1. clean W(110) surface, reaction [C6H6N]* + TaCl5 → Cl* + [C6H6N]TaCl4* at a full inhibitor layer of aniline (bound by aniline → C6H6N* + ½ H2; 2.7 per nm²), 1.48 nm² supercell: r2SCAN+rVV10 (remark: not checked against measurements; an unconfirmed saddle) TS energy relative to separated reactants -1.11 eV, ETS − EIS, with the adsorbed state as initial state (IS) 0.20 eV
2. clean Cu(111) surface, reaction [C4H9S]* + Cu(hfac)2 → hfac* + [C4H9S]Cu(hfac)* (Cu(hfac)2 = bis(hexafluoroacetylacetonato)copper) at a full inhibitor layer of butanethiol (bound by BuSH → C4H9S* + ½ H2; 6.1 per nm²), 1.48 nm² supercell, gas pressure 10 Pa: transition-state theory on optB88-vdW//r2SCAN+rVV10 (remark: not checked against measurements; a higher saddle may lie on the way; a product has no bond to the surface, and might desorb; a surface atom is drawn up, over an unknown barrier; an inhibitor lifts off the surface, over an unknown barrier; from a constrained structure, not a true saddle; includes a rearrangement of the surface; the product can fall back, so it assumes a further step that takes 1 s; the top may be a constrained point on the way into the layer; with estimated vibrations) log10(r_net / s⁻¹) per site at 150 °C, competing reactions neglected -11.2, log10(r_net / s⁻¹) per site at 250 °C, competing reactions neglected -9.9, log10(r_net / s⁻¹) per site at 350 °C, competing reactions neglected -10.5
3. α-cristobalite SiO2(101) with 4.9 single silanols per nm², reaction O-H* + Ru(tmm)(CO)3 → O-Ru(CO)3(tmm·H)* (Ru(tmm)(CO)3 = tricarbonyl(trimethylenemethane)ruthenium), 1.63 nm² cell, gas at 10 Pa: transition-state theory on ωB97M-V//r2SCAN+rVV10 (remark: r2SCAN+rVV10 missed its lab check on sticking probabilities; the product can fall back, so it assumes a further step that takes 1 s; the saddle may be that of another motion) log10(r_net / s⁻¹) per site at 150 °C, competing reactions neglected -10.4, log10(r_net / s⁻¹) per site at 250 °C, competing reactions neglected -8.7, log10(r_net / s⁻¹) per site at 350 °C, competing reactions neglected -8.8, log10(r_net / s⁻¹) per site at 450 °C, competing reactions neglected -9.4
4. hydroxylated monoclinic ZrO2(-111), with 4.5 bridging OH per nm², carrying the product of Mo(PhEt)2 → Mo(PhEt)* + PhEt, reaction Mo(PhEt)* + H2 → MoH(PhEt·H)*, 1.33 nm² cell: optB88-vdW//r2SCAN+rVV10 (remark: not checked against measurements; the path runs on past a lower product; the precursor's own reaction is doubtful) adsorbed-product state energy with respect to the isolated reactants -0.33 eV
5. bare TiN(100), reaction [C2HN3]H* + RuO4 → [C2HN3]ORuO2(OH)* at a full inhibitor layer of 1,2,4-triazole (bound by triazole → C2H2N3* + ½ H2; 5.6 per nm²), 1.78 nm² cell, gas at 10 Pa: transition-state theory on rev-vdW-DF2//r2SCAN+rVV10 (remark: not checked against measurements; with estimated vibrations) decadic logarithm of the rate coefficient in s⁻¹ for reaction out of the adsorbed state at 250 °C -3.6
6. a-HfO2 slab with 6.7 surface OH per nm², reaction [C6H6N]* + GaMe3 → Me* + [C6H6N]GaMe2 (GaMe3 = trimethylgallium) at a full inhibitor layer of aniline (bound by aniline + OH* → C6H6N* + H2O; 4.2 per nm²), 1.19 nm² supercell, gas pressure 10 Pa: transition-state theory on HSE06-D3(BJ)//r2SCAN+rVV10 (remark: not checked against measurements; from a constrained structure, not a true saddle; one patch of a glass that a learned potential made; with estimated vibrations) log10(r_net / s⁻¹) per site at 150 °C, competing reactions neglected -18.8, log10(r_net / s⁻¹) per site at 250 °C, competing reactions neglected -16.0, log10(r_net / s⁻¹) per site at 350 °C, competing reactions neglected -14.1
7. amorphous Si3N4 with 4.3 NH2 and 4.3 NH per nm², (cyclopentadienyl)tris(dimethylamido)hafnium adsorbed on a full inhibitor layer of octylphosphonic acid (bound by OctPO3H2 + NH2* → PC8H18O3* + NH3; 4.3 per nm²), less one molecule per cell,, 1.16 nm² cell, gas at 10 Pa: transition-state theory on HSE06-D3(BJ)//r2SCAN+rVV10 (remark: not checked against measurements; one patch of a glass that a learned potential made; the reference layer relaxed to a lower form; the slab has a lower form; with estimated vibrations) base-10 logarithm of the equilibrium fractional coverage of the intact adsorbate at 250 °C, without reactions -9.5
8. amorphous MoO3 with 4.1 OH per nm² (a model of molybdenum's native oxide), carrying the product of O-H* + Ru(acac)2(CO)2 → O-Ru(acac)(CO)2* + Hacac, reaction Ru(acac)(CO)2* + H2 → RuH(CO)2* + Hacac, 1.46 nm² cell, gas at 10 Pa: transition-state theory on HSE06-D3(BJ)//r2SCAN+rVV10 (remark: not checked against measurements; a lower path may exist; one patch of a glass that a learned potential made; the precursor's own reaction is doubtful) log10(r_net / s⁻¹) per site at 150 °C, competing reactions neglected -18.0, log10(r_net / s⁻¹) per site at 250 °C, competing reactions neglected -13.8, log10(r_net / s⁻¹) per site at 350 °C, competing reactions neglected -10.9, log10(r_net / s⁻¹) per site at 450 °C, competing reactions neglected -8.7
9. Co native oxide surface model: wurtzite CoO(0001), 5.7 OH/nm², all bridging, reaction O-H* + Hf(NMe2)4 → O-Hf(NMe2)3* + HNMe2 (Hf(NMe2)4 = tetrakis(dimethylamido)hafnium) at a full inhibitor layer of 3-hexyne (bound by hexyne + H* → C6H11*; 2.8 per nm²), less one molecule per cell,, 1.40 nm² supercell: r2SCAN+rVV10 transition-state Bader charge of the reacting O atom -1.25 e, transition-state Bader charge of the reacting H atom 0.56 e, transition-state Bader charge of the reacting Hf atom 2.52 e, transition-state Bader charge of the reacting N atom -1.26 e
10. Ge(100)-(2×1), with one H on each dimer atom, reaction Ge-H* + SiCl4 → Ge-Cl* + SiHCl3, 1.28 nm² cell, gas at 10 Pa: transition-state theory on rev-vdW-DF2//r2SCAN+rVV10 (remark: this method missed its lab check on sticking probabilities) Arrhenius activation energy referenced to the adsorbed state at 250 °C 1.32 eV, decadic logarithm of the rate coefficient in s⁻¹ for reaction out of the adsorbed state at 250 °C -0.5, common logarithm of the rate coefficient for the reverse process (per second) at 250 °C -0.7, log10 of the reactive sticking coefficient at 250 °C -14.5
11. amorphous WO3 with 4.1 OH per nm² (a model of tungsten's native oxide), carrying the product of Ru(PhEt)(Et-chd) → Ru(PhEt)* + Et-chd, H2 adsorbed, 1.46 nm² supercell: r2SCAN+rVV10 (remark: one patch of a glass that a learned potential made; the precursor's own reaction is doubtful) change in the surface-normal dipole moment per cell on adsorption, positive if its positive end is on the vacuum side -0.01 e Å, ΔZPE for adsorption 0.06 eV, entropy of adsorption in the harmonic approximation at 250 °C and 1 bar -80 J/(mol K)
12. clean Mo(110) surface, MoCl5 adsorbed on a full inhibitor layer of benzoic acid (bound by PhCOOH → C7H5O2* + ½ H2; 2.0 per nm²), 1.54 nm² supercell: transition-state theory on optB88-vdW//r2SCAN+rVV10 (remark: not checked against measurements; with estimated vibrations) Arrhenius parameter Ea of molecular desorption at 400 °C 2.00 eV, log10 of the rate coefficient for molecular desorption in s⁻¹ at 250 °C -1.3, log10 of the rate coefficient for molecular desorption in s⁻¹ at 400 °C 3.1, log10 of the rate coefficient for molecular desorption in s⁻¹ at 550 °C 5.8
13. Si(110), with one H on each top Si atom, Mo(CO)6 adsorbed, 1.25 nm² cell, gas at 10 Pa: transition-state theory on r2SCAN+rVV10 (remark: not checked against measurements) base-10 logarithm of the equilibrium fractional coverage of the intact adsorbate at 250 °C, without reactions -10.1
14. (2×2)-O/Ru(0001) with 1/4 ML of O at hcp sites, reaction Hf(OtBu)4 → Hf(OtBu)3* + OtBu* (Hf(OtBu)4 = tetrakis(tert-butoxo)hafnium), 1.76 nm² supercell: rev-vdW-DF2//r2SCAN+rVV10 (remark: r2SCAN+rVV10 missed its lab check on barriers; includes a rearrangement of the surface; the saddle covers only part of the step; the saddle may be that of another motion) ETS − EIS, with the adsorbed state as initial state (IS) 0.33 eV
15. 4H-SiC(0001), with one OH on each top Si atom, reaction O-H* + HfCp(NMe2)3 → O-Hf(C5H5)(NMe2)2* + HNMe2 (HfCp(NMe2)3 = (cyclopentadienyl)tris(dimethylamido)hafnium), 0.98 nm² cell: ωB97M-V//r2SCAN+rVV10 (remark: not checked against measurements; on the hexagonally stacked one of this polytype's two terraces) net reaction energy with reactants and products at infinite separation -0.97 eV, overall reaction energy, separated reactants to separated products (annealed surface) -1.15 eV
16. disordered RuO2 layer on Ru(0001), with 3.8 OH per nm² (a model of ruthenium's native oxide), reaction O-H* + Ru(EtCp)2 → O-Ru(EtCp)* + EtCpH (Ru(EtCp)2 = bis(ethylcyclopentadienyl)ruthenium) at a full inhibitor layer of butanethiol (bound by BuSH + OH* → C4H9S* + H2O; 3.8 per nm²), less one molecule per cell,, 1.57 nm² supercell: optB88-vdW//r2SCAN+rVV10 (remark: not checked against measurements; a spectator ligand has slipped on or left its metal; an unconfirmed saddle; its electronic state is in doubt; one patch of a glass that a learned potential made; the reference layer relaxed to a lower form) TS energy relative to separated reactants 2.42 eV, ETS − EIS, with the adsorbed state as initial state (IS) 3.57 eV, ΔETS, inhibited minus uninhibited surface, each at its best site 2.32 eV
17. amorphous Al2O3 with 7.2 OH per nm², reaction MoCl5 → MoCl4* + Cl* at a full inhibitor layer of FC6H4NH2 (bound by FC6H4NH2 + OH* → C6H5NF* + H2O; 3.6 per nm²), less one molecule per cell,, 1.11 nm² cell: r2SCAN+rVV10 (remark: an unconfirmed saddle; one patch of a glass that a learned potential made; the slab has a lower form) transition-state Bader charge of the reacting Al atom 2.57 e, transition-state Bader charge of the reacting O atom -1.55 e, transition-state Bader charge of the reacting Mo atom 1.90 e, transition-state Bader charge of the reacting Cl atom -0.79 e
18. bare TaN(100), cubic phase, distorted, inhibitor layer of pyridine (bound by pyridine → C5H4N* + ½ H2), 1.54 nm² supercell: r2SCAN+rVV10 (remark: this method missed its lab check on layers' densities and losses; its electronic state is in doubt; r2SCAN+rVV10's magnetism here may be an artefact) θ_sat, until sites run out or further molecules gain over 1.5 eV less than the first 5.2 molecules per nm²
19. clean (010) surface of orthorhombic NiSi (Pnma, b < a and b < c), bis(cyclopentadienyl)ruthenium adsorbed, 1.13 nm² supercell: RPBE//r2SCAN+rVV10 (remark: not checked against measurements; the adsorbed molecule has a nearly broken bond; the slab has a lower form) molecular E_ads, negative for exothermic adsorption -0.11 eV
20. a-InGaZnO4 slab with 6.9 surface OH per nm², reaction HfCl4 → HfCl3* + Cl* at a full inhibitor layer of butanethiol (bound by BuSH + OH* → C4H9S* + H2O; 5.2 per nm²), 1.16 nm² supercell, gas pressure 10 Pa: transition-state theory on optB88-vdW//r2SCAN+rVV10 (remark: not checked against measurements; a surface atom is drawn up, over an unknown barrier; from a constrained structure, not a true saddle; one patch of a glass that a learned potential made; the slab has a lower form; the top may be a constrained point on the way into the layer; with estimated vibrations) decadic logarithm of the rate coefficient in s⁻¹ for reaction out of the adsorbed state at 250 °C 2.9
21. bare Co(0001), reaction [C6H5N]H* + CoCp(CO)2 → [C6H5N]Co(CO)2* + CpH (CoCp(CO)2 = dicarbonyl(cyclopentadienyl)cobalt) at a full inhibitor layer of aniline (bound by aniline → C6H6N* + ½ H2; 2.0 per nm²), 1.47 nm² cell, gas at 10 Pa: transition-state theory on r2SCAN+rVV10 (remark: not checked against measurements; with estimated vibrations) log10 of the pre-exponential factor for the reaction from the adsorbed state in s⁻¹ at 250 °C 11.6, decadic logarithm of the rate coefficient in s⁻¹ for reaction out of the adsorbed state at 250 °C 3.3